At the r2SCAN level, Fe4Co3 in R-3m shows a net spin moment of 2.39 Bohr magnetons per atom.
At the PBE level, double perovskite Cs2NaScBr6 shows a net spin moment of 0.00 Bohr magnetons per atom.
According to r2SCAN, LiNi4ZnGe2 in P4/mmm has a net spin moment of 0.00 Bohr magnetons per atom.
At the r2SCAN level, LuRh2In2 in I4/mmm shows a net spin moment of 0.00 Bohr magnetons per atom.